Simulation summary

crystal & symmetry & method & result \\
\hline
BiTlOSe & P4/nmm & r2SCAN+rVV10 & valence-band separation E$_{v1}$ − E$_{v2}$ 0.00 eV \\
ScZrCSe & P-6m2 & DFT-r2SCAN & bulk resistivity times mean free path along the axis where the product is largest 84.6 ×10⁻¹⁶ Ω m² \\
Cu$_3$FeHf$_4$ & Pmmm & DFT-r2SCAN & d$_{NN}$(Hf–Fe) 2.71 Å; d$_{NN}$(Hf–Cu) 2.77 Å \\
CrTlRb$_2$F$_6$ & Fm$\bar{3}$m & r2SCAN+U & atomic volume 18 A^3/atom \\
RbLuMgTe3 & P21/m & r2SCAN+rVV10 & magnitude of C$_Q$(Lu) 474 MHz; highest nuclear quadrupole resonance frequency of lutetium 101 MHz; principal EFG component V$_{zz}$ at the Mg site -0.70 ×10²¹ V/m²; η$_Q$(Mg) 0.61; magnitude of C$_Q$(Mg) 3.36 MHz; highest nuclear quadrupole resonance frequency of magnesium 0.948 MHz \\
VCuRb$_2$Se$_4$ & Fddd & r2SCAN+rVV10 & electron effective mass along a 1.8 m_0; conduction-band effective mass along b 3.4 m_0; electron effective mass along the c axis 15 m_0 \\
Ta$_8$B$_{11}$ & Imm2 & DFT-r2SCAN & electron occupation of the 5d subshell per tantalum atom 3.9; occupied Ta 5d band center relative to the Fermi level -3.92 eV; electron occupation of the 2p subshell per boron atom 2.5; occupied B 2p band center relative to the Fermi level -5.51 eV \\
C$_9$H$_{17}$NO$_2$ & P$\bar{1}$ & r2SCAN+rVV10 & electron effective mass for density of states calculations 9.3 m_0; N$_C$ (300 K) 7.2e+20 per cm³; energy distance from the lowest conduction band to the next 0.01 eV; m$_h$* 11 m_0; valence-band density-of-states effective mass 8.5 m_0; effective density of states for holes at T = 300 K 6.2e+20 per cm³ \\